Calculated properties

formula, symmetry, case, theory, remark, result
monoclinic HfO2, #14, "interstitial Ti atom, charge +2, atom: Hf with 7 O at 2.07 to 2.25 Å and 1 Ti at 2.53 Å, 2.5 Å from the defect", r²SCAN ΔSCF, "such values missed their lab check, which had only other elements; the ground state's spin is unsure; the frozen core may make Hf's shifts 10 to 20% too large; less sure, as charge may have moved towards the hole", core-level Hf 4f binding-energy shift (relative to the perfect crystal) -0.43 eV; final-state (screening) part of the Hf 4f shift (relative to the perfect crystal) -0.49 eV
amorphous HfO2 on amorphous SiO2, -, Hf atom (bonded to 5 O at 1.96 to 2.31 Å and 1 Hf at 3.63 Å; 2.1 Å from the defect's centre; 0.9 Å into the amorphous HfO2 from the interface) at an O vacancy (charge 0; 2.7 Å into the amorphous HfO2 from the interface) in a stack, PBEsol ΔSCF on HSE06 geometries, atoms' shifts narrowly missed their lab check; one small model of the interface; the frozen core made Hf's shifts 21% too large in test molecules, core-level Hf 4f binding-energy shift (relative to the mean line inside the amorphous HfO2 without the defect) -0.64 eV; initial-state part of the Hf 4f shift (relative to the mean line inside the amorphous HfO2 without the defect) -0.35 eV; final-state (screening) part of the Hf 4f shift (relative to the mean line inside the amorphous HfO2 without the defect) -0.29 eV